First-principles data

compound  symmetry  theory  remark  result
ordered Cd0.25Hg0.75S  Amm2, orthorhombic  rMS-RPBEl  doubtful: it includes the strain energy of another functional's geometry  relative energy vs. I-42m ordering -0.555 meV/atom
InGa4Al2N7  R3m, rhombohedral  DFT (r2SCAN)  -  density 5.529 g/cm3; mean NN distance 1.935 Å; cell parameter a 3.203 Å; cell length c 55.33 Å; mean N-site bond distance (CN = 4) 1.968 Å
Rh4NiAgAl6  C2/m  DFT-PBEsol  -  ΔH_f -0.80 eV per atom
Cs3MoO8  I-42m, tetragonal  PET-OMat-S (machine-learned potential)  -  Hill shear modulus 9.83 GPa; isotropic Young's modulus in the Voigt–Reuss–Hill (VRH) scheme 26.12 GPa; single-crystal elastic constant C11 52.75 GPa; single-crystal elastic constant C12 18.31 GPa; single-crystal elastic constant C13 14.99 GPa; single-crystal elastic constant C33 33.52 GPa